When intermetallic Ac3La (No. 221) is calculated with MACE-MPA-0 (machine-learned potential), the bulk modulus is 28 GPa.
We ran LDA on the (101) surface of NbPd2Al3 (P4/mmm) (14.1 Å film) (remark: doubtful: it includes the strain energy of another functional's geometry) and found that its surface energy is 2.2 J/m2.
We ran M06-HF on Ga5Al2P4Sb3 (No. 8) and found that its calculated widest gap near the Fermi level is 4.970 eV and its calculated gap between filled and empty levels is 4.970 eV.
When the intermetallic Ca5Pb3 (10-11) surface (No. 193) (10.4 Å film) is calculated with PBEsol, the electron affinity is 2.2 eV.